DFT results

According to r2SCAN+rVV10, Ti11O18 in P1 has a shear modulus of 86 GPa and a Young's modulus of 226 GPa.
According to r2SCAN+rVV10, CdInGeAs3 in Cm, #8 has a shear modulus of 28 GPa and a Young's modulus of 73 GPa.
At the r2SCAN+U level, Ba3FeSbO7 in Cmcm, #63 shows a shear modulus of 59 GPa and a Young's modulus of 153 GPa.
According to r2SCAN+rVV10, NiCN2 (nickel carbodiimide) in R-3m, #166 has a shear modulus of 45 GPa and a Young's modulus of 122 GPa.
At the r²SCAN level, Sr3Fe2O7 in I4/mmm shows a shear modulus of 81 GPa and a Young's modulus of 204 GPa.
According to r2SCAN+rVV10, Y2MgSe4 in Fd-3m has a shear modulus of 21 GPa and a Young's modulus of 56 GPa.
At the r2SCAN+rVV10 level, Y4Mo4O11 in Pbam shows a shear modulus of 78 GPa and a Young's modulus of 205 GPa.
At the r²SCAN level, Hf4InC3 in P6_3/mmc, #194 shows a shear modulus of 132 GPa and a Young's modulus of 316 GPa.
At the r²SCAN level, Zr5Sn2C3 in R-3m, #166 shows a shear modulus of 101 GPa and a Young's modulus of 248 GPa.
According to r2SCAN+U, Ruddlesden-Popper bilayer calcium ruthenate has a shear modulus of 63 GPa and a Young's modulus of 166 GPa.
At the r²SCAN level, Tl2AsSe in P4/mmm, #123 shows a shear modulus of 24 GPa and a Young's modulus of 64 GPa.
At the r²SCAN level, Bi8CoIn3Nb4O28 in P2, #3 shows a shear modulus of 48 GPa and a Young's modulus of 125 GPa.
At the PBEsol level, Ti2Ge in P-62m, #189 shows a shear modulus of 80 GPa and a Young's modulus of 203 GPa.
According to r²SCAN, RbTiTaO5 in Pnma, #62 has a shear modulus of 42 GPa and a Young's modulus of 108 GPa.
At the LDA level, Pt5Be4Cd in P4/mmm, #123 shows a shear modulus of 94 GPa and a Young's modulus of 248 GPa.
At the r²SCAN level, Ho2Au2In in P4/mbm shows a shear modulus of 36 GPa and a Young's modulus of 97 GPa.
According to r²SCAN, NiSb3 in Im-3 has a shear modulus of 39 GPa and a Young's modulus of 101 GPa.
According to r2SCAN+rVV10, Cu2GaAlS4 in I-4, #82 has a shear modulus of 38 GPa and a Young's modulus of 101 GPa.
At the r²SCAN level, Sc15NbGe32 in Cm, #8 shows a shear modulus of 64 GPa and a Young's modulus of 155 GPa.
According to r²SCAN, Sc3Ga5O12 in P-1, #2 has a shear modulus of 72 GPa and a Young's modulus of 188 GPa.
According to r²SCAN, V2RuOs in Fm-3m, #225 has a shear modulus of 119 GPa and a Young's modulus of 312 GPa.
At the r²SCAN level, La2Ti2O7 (lanthanum dititanate) in P2_1, #4 shows a shear modulus of 69 GPa and a Young's modulus of 179 GPa.
According to r²SCAN, PtSnSe in P2_13, #198 has a shear modulus of 61 GPa and a Young's modulus of 156 GPa.
At the r2SCAN+U level, Co3Cr4(PO4)6 in P-1, #2 shows a shear modulus of 73 GPa and a Young's modulus of 187 GPa.